Formula & Space group & System & experiment & Functional & Remark & Result \\
\hline
tetragonal Sr$_8$CdMn$_3$Ge$_8$O$_4$S$_{24}$ & No. 82 & - & - & r²SCAN & the magnetic order is undecided & total magnetic moment per atom 0.10 Bohr magnetons per atom \\
Hf6CO & P-31c & - & - & r²SCAN+rVV10 & - & incompressibility 155 GPa \\
monoclinic Cu$_{16}$Mg$_7$FeO$_{32}$ & No. 5 & - & - & r²SCAN+U & the magnetic order is undecided & total magnetic moment per atom 0.07 Bohr magnetons per atom \\
orthorhombic Cu$_7$Ag & No. 47 & - & - & BEEF-vdW & - & calculated band gap E$_g$ 0.00 eV \\
orthorhombic TlAc$_3$O$_6$ & No. 36 & - & - & r²SCAN & - & E$_f$ -2.94 eV per atom \\
rhombohedral GaAlAsP & No. 160 & - & - & r²SCAN+rVV10 & - & total magnetic moment per atom 0.00 Bohr magnetons per atom \\
rhombohedral MgNi$_4$O$_8$ & No. 166 & - & - & r²SCAN+U & - & elastic shear modulus 76 GPa; Young's modulus of elasticity 191 GPa \\
Nb2Fe3Co & P63/mmc & - & - & r²SCAN & - & V/N 13.6 Å³/atom \\
LaRu2AsN & Cmcm & - & - & r²SCAN & - & elastic shear modulus 69 GPa; Young's modulus of elasticity 183 GPa \\
tetragonal AgMgGaSe$_3$ & No. 122 & - & - & r²SCAN+rVV10 & - & incompressibility 56 GPa \\
rhombohedral Au$_5$Sn & No. 155 & - & density 17.08 g/cm³ (ζ', hcp) & r²SCAN & - & crystal density 16.60 g/cm3; energy above the convex hull of competing phases 36 meV/atom; atomisation energy per atom 3.40 eV per atom; electronic density of states at the Fermi level N(E$_F$) 0.28 per eV per atom \\
tetragonal Ni$_2$PtGa(111) & No. 123 & - & - & r²SCAN & - & surface energy per unit area 1.65 J/m^2 \\
double perovskite Sr$_2$CaWO$_6$ & No. 14 & - & - & derived from HSE06, and from the study of self-trapping (r²SCAN, with the carrier's self-interaction removed), with any spin-orbit correction & - & calculated energy gap, corrected for any spin-orbit coupling, minus the depth of the self-trapped hole (STH) state measured from the VBM 2.45 eV \\
hexagonal RbYTe$_2$ & No. 194 & - & - & r²SCAN+rVV10 & - & crystal density 4.83 g/cm3; energy above the convex hull of competing phases -138 meV/atom; atomisation energy per atom 4.19 eV per atom \\
monoclinic Cd$_2$Sn$_2$As$_3$P(001) & No. 5 & - & - & r²SCAN & - & ionization energy 4.83 eV \\
γ2-Mn5Al8 & R3m & (10-11) surface & - & r²SCAN & - & ΔE_F* (r2SCAN) -2.068 eV \\
hexagonal LaPt$_2$Al$_3$ & No. 191 & - & - & r²SCAN & - & total magnetic moment per atom 0.00 Bohr magnetons per atom \\
tetragonal FeCuSb & No. 129 & - & - & r²SCAN & - & V/N 15.9 Å³/atom \\
BaCaNdBiO6 & P-1 & - & - & r²SCAN & - & E$_f$ -2.56 eV per atom \\
monoclinic Gd$_2$ZrO$_5$ & No. 14 & - & - & HSE & - & E$_f$ -3.56 eV per atom \\
rhombohedral YZrCo$_6$(0001) & No. 160 & alternative termination & - & r²SCAN & - & surface energy per unit area 1.50 J/m^2 \\
wurtzite-stannite Ag$_2$HgSnSe$_4$(010) & - & - & - & GGA-PBEsol & - & ionization energy 5.08 eV \\
tetragonal Tc$_3$FeGa$_4$ & No. 123 & - & - & r²SCAN & - & E$_f$ -0.03 eV per atom \\
orthorhombic HfIrSi(210) & No. 62 & - & - & r²SCAN & - & E$_{vac}$ − E$_F$ 4.45 eV \\
hexagonal La$_2$Rh$_4$P$_3$ & No. 189 & - & - & r²SCAN & - & V/N 17.4 Å³/atom \\
orthorhombic BiNbO$_4$ & No. 52 & - & - & HSE06 (on a learned potential's structures, which DFT didn't relax again where its forces were small, with any size correction from that potential's own relaxations, and in HSE06's lattice) & - & HSE06 migration barrier of interstitial Cu along the lowest-energy path 0.674 eV \\
orthorhombic CuMg$_2$InSe$_4$ & No. 31 & - & - & r²SCAN & - & crystal density 4.42 g/cm3; energy above the convex hull of competing phases 21 meV/atom; atomisation energy per atom 3.47 eV per atom \\
Th2C & R-3m & (0001) surface & - & r²SCAN+rVV10 & - & surface energy per unit area 0.91 J/m^2 \\
monoclinic YTa$_3$N$_6$ & No. 11 & interstitial B & - & r²SCAN & - & volume occupied by a single inserted B atom 11.3 Å^3; difference in total cell magnetic moment (with minus without one interstitial B atom) 0.00 μB \\
rhombohedral LaScAl$_4$ & No. 166 & - & - & r²SCAN+rVV10 & - & elastic shear modulus 54 GPa; Young's modulus of elasticity 133 GPa \\
B2 NiAl & - & - & - & r²SCAN with the RPA's correction & - & RPA-corrected mean E$_{vac}$ for a set of vacancies 1.06 eV \\
AgIn2AsSe2 & I-4m2 & (001) surface & - & the study of adsorption in HSE06+D4 (starting from r²SCAN's structures) & - & E$_{ads}$ of CO (HSE06+D4) -0.16 eV \\